{"formula": "SrCaSi4", "sg": "P2/c", "xc": "r2SCAN meta-GGA", "energy of mixing from SrSi2 and CaSi2 in the I41/amd structure [meV/atom]": 7.264}